Calculated properties

TlAgCd$_{2}$S$_{4}$ in Pmn2$_{1}$, No. 31
functional: r²SCAN+rVV10
formation energy from the elements: -0.5 eV/atom

CaAs2O6 in Pbcn
functional: HSE
volume: 15 Å³ per atom

triiron silicide (Fe$_{3}$Si) in Pm$\bar{3}$m, No. 221, (221) face
functional: r²SCAN
surface formation energy: 2.3 J/m2

Y$_{2}$NiSn$_{6}$ in Cmmm, No. 65
functional: r²SCAN
bulk elastic modulus: 69 GPa

CaSiF6 in P-31c
functional: HSE
theoretical E$_{g}$ (direct): 10.18 eV

Ag$_{2}$MgSiSe$_{3}$S in Cm, No. 8, V$_{\mathrm{Ag}}^{0}$ defect
functional: r²SCAN
net moment change per monovacancy (ΔM$_{vac}$): 0.00 μ_B

TiRe$_{5}$N$_{3}$ in P6$_{3}$mc, No. 186, V$_{\mathrm{N}}^{0}$ defect, N-rich
functional: r²SCAN
defect formation enthalpy ΔH$_{f}$: 0.8 eV

Ag4FeIr3(SO4)8 in C2/m, (201) surface
functional: r²SCAN
surface formation energy: 0.5 J/m2

HfMnHg$_{2}$ in P4/nmm, No. 129
functional: r²SCAN
volume: 20 Å³ per atom

Ti$_{2}$BC in Cmcm, No. 63, compare: mixture
functional: BEEF-vdW against the same mixture relaxed again
BEEF-vdW decomposition energy ΔE$_{d}$ (compound minus competing-phase mixture): 37 meV/atom

YScAl in I4/mmm
functional: r²SCAN
volume: 26 Å³ per atom

Li$_{7}$CuF$_{8}$ in Fm$\bar{3}$m, No. 225
functional: r²SCAN
magnetic moment: 0.0 Bohr magnetons per atom

ScTi2Ir3 in C2/m
functional: GGA-PBEsol
volume: 15 Å³ per atom

Hf$_{7}$AsO$_{16}$ in P1, No. 1
functional: r²SCAN
volume: 11 Å³ per atom

WTeSe (11$\bar{2}$0) in R3m, No. 160
functional: r²SCAN+rVV10
surface formation energy: 1.1 J/m2

SrNiIn4 in Cmcm, (100) surface, no spin
functional: r²SCAN
surface formation energy: 0.8 J/m2

BeAl$_{2}$SnN$_{4}$ in Cm, No. 8
functional: r²SCAN
shear modulus of elasticity: 116 GPa
elastic modulus (E): 288 GPa

CuCd$_{2}$MnS$_{4}$ (101) in I$\bar{4}$2m, No. 121
functional: r²SCAN
surface formation energy: 0.6 J/m2

BaIn$_{2}$SiSeS$_{5}$ in P3$_{1}$, No. 144
functional: HSE06+D3
formation energy from the elements: -1.1 eV/atom

SrCdHf$_{2}$O$_{6}$ in P4$_{2}$/nmc, No. 137
functional: r²SCAN
magnetic moment: 0.0 Bohr magnetons per atom

K$_{2}$Hf(AsO$_{4}$)$_{2}$ in P$\bar{3}$, No. 147
functional: r²SCAN
magnetic moment: 0.0 Bohr magnetons per atom

Ni$_{6}$Ag$_{3}$Cd$_{2}$In$_{13}$ in P3m1, No. 156
functional: r²SCAN
formation energy from the elements: -0.1 eV/atom

KSc$_{2}$Ti$_{2}$B$_{6}$O$_{2}$ in P$\bar{3}$m1, No. 164
functional: r²SCAN
proportion of the equilibrium particle surface occupied by the dominant facet type: 77 %
elongation of the crystal's equilibrium form: 1

V8FeNi7Cu8 in Pm
functional: r²SCAN
formation energy from the elements: -0.1 eV/atom